formula; space group; system; theory; minimum Cl-Mo distance [Å]; off-centre shift of chlorine relative to its lattice site [Å]
cubic molybdenum (Mo); Im-3m; substitutional Ru-Cl pair (both on Mo sites), 108-site supercell, 3.04 Å apart, on lattice sites 2.73 Å apart, sharing no host neighbours; r2SCAN; 2.48; 0.29